compound, system, functional, remark, "segregation energy from its most stable form, off the lattice sites beside an empty Cu site, in bulk CuAl2 (negative if bound) [eV]"
S_Cu substitution at the metastable configuration of the coincidence-site-lattice interface between Al-terminated θ-CuAl2(001) and Ta-terminated WC-type TaN(0001), "solute occupying the most open Cu site, one per 1.08 nm², surface cells matched 3:15, rotated by 15°, TaN strained 0.1% and -3.7%", r2SCAN meta-GGA, "not checked against measurements; an idealized interface, with no sites tried inside the TaN; the clean interface may be only metastable", -1.71